Simulation summary

compound; space group; method; remark; energy relative to the I41md phase [meV/atom]
ZrTe; F-43m; DFT-LDA; doubtful: it includes the strain energy of another functional's geometry; 961.4
HfPtO4; C2/m; MS-PBEl; doubtful: it includes the strain energy of another functional's geometry; 137.4